Simulation summary

According to r²SCAN, Ag/BeTe(001) has an interface energy of 0.75 J/m². According to r²SCAN, ReSi/AlGaAs2(001) has an interface energy of 1.67 J/m². At the r²SCAN level, Sr/F-terminated diamond(110) shows an interface energy of -6.19 J/m². At the r²SCAN level, HfSi/Si(001), with P segregation shows an interface energy of 1.56 J/m². According to r²SCAN, ZrVSi/3C-SiC(110) has an interface energy of 2.20 J/m². At the r²SCAN level, NiSi2/InGaAs2(110) shows an interface energy of 0.99 J/m². At the r²SCAN level, Ca5Si3/Si(110), with In segregation shows an interface energy of 0.48 J/m². According to r²SCAN, Hf2Pd/BP(001) has an interface energy of 0.57 J/m². At the r²SCAN level, VRh3/ZnO(000-1) shows an interface energy of 1.44 J/m². According to r²SCAN, Er3Si5/Si(111), with Sr segregation has an interface energy of -0.02 J/m². At the r²SCAN level, Ta3Sn on BeTe(001) shows an interface energy of 1.00 J/m². At the r²SCAN level, CoSi2/Si(110), with Mo segregation shows an interface energy of 1.00 J/m².